Simulation summary

formula  case  method  remark  result
α-cristobalite SiO2(101) with 4.9 single silanols per nm²  band of the rock of CH2 bonded to two C (mixed with the bend of CH bonded to two C and Ir; the higher in wavenumber of 2 such; one mode per cell) at the reacting site after the step O-H* + Ir(MeCp)(chd) → O-Ir(chd)* + MeCpH (chd = 1,3-cyclohexadiene), 1.6 nm² cell  r2SCAN+rVV10  such values missed their lab check in r2SCAN+rVV10; the product may have lower forms  harmonic wavenumber 1031 cm-1
H-terminated Si(111) (apart from the reaction site)  band of the bend of SiH bonded to three Si (2 modes per cell) at the reacting site after the step BH3(g) → BH2* + H* (at two neighbouring top atoms (bare Si and bare Si)), 1.2 nm² per periodic cell  r2SCAN+rVV10  the product may have lower forms  harmonic wavenumber (intensity-weighted mean) 630 cm-1; harmonic wavenumber with D in place of H 470 cm-1